Computed values

[LAK on r2SCAN geometries] amorphous InGaZnO4, O atom (neighbours Ga at 1.84 Å (which has 4 O), Zn at 1.88 Å (4 O), In at 2.16 Å (6 O); 2.37 Å from the defect) at interstitial H (charge 0; as H on metal; nearest metals Zn at 2.0 Å, Ga at 2.3 Å, Ga at 2.5 Å, Zn at 2.6 Å and Zn at 2.7 Å) (remark: a learned potential made the glass; the structure isn't a minimum in HSE06; this form is never the stable one in HSE06): ¹⁷O isotropic hfcc = -37.0 MHz, smallest-magnitude ¹⁷O A-tensor principal component = -16.9 MHz, intermediate-magnitude principal component of the oxygen-17 hyperfine interaction = -17.4 MHz, principal value of A(¹⁷O) with the largest magnitude = -76.6 MHz
[optB88-vdW//r2SCAN+rVV10] amorphous SiO2 surface with an OH density of 4.1 nm⁻², reaction O-H* + MoCl5 → O-MoCl4* + HCl at a full inhibitor layer of dichlorodimethylsilane (bound by SiMe2Cl2 + H* → SiC2H6Cl* + HCl; 2.8 per nm²), slab cell with a surface area of 1.45 nm² (remark: not checked against measurements; one patch of a glass that a learned potential made; the slab has a lower form): transition-state energy referenced to the reactants at infinite separation = 0.61 eV, activation barrier from the adsorbed state = 1.29 eV, transition-state energy difference between the inhibited and uninhibited surfaces (inhibited − uninhibited, each at its best site) = 1.23 eV, reaction energy to the adsorbed products, relative to the separated reactants = 0.22 eV, energy of the separated products relative to the separated reactants = 0.03 eV